Computed values

Within TM, a (001) film of Ni3P (about 10 Å thick) is found to have an E_vac − EF of 4.21 eV.
Within PET-OMat-S (machine-learned potential), CsY2Br7 [Cmmm, orthorhombic] is found to have an enthalpy of formation of -2.02 eV per atom.
PbAl2ZrO6 (11-20) [P-3m1, trigonal] (3.4 Å thick film) was studied in WC, where its CBM depth below vacuum equals 2.78 eV.
Within r2SCAN+rVV10, a gold-on-niobium substitution in 211 MAX phase Nb2AlC (on 1 of 16 sublattice sites) is found to have a ΔE_sub of 3.12 eV.